LDA predicts that the wurtzite zinc selenide(10-10) surface (film 10.4 angstroms in thickness) has a conduction band minimum below the vacuum level of 4.24 eV. Experiment gives ZnSe (F-43m) an electron affinity of 4.09 eV (approximate value). r²SCAN gives the trigonal InGaNAs(11-20) surface (space group P3m1) (film 5.6 angstroms in thickness) a conduction band minimum below the vacuum level of 4.61 eV.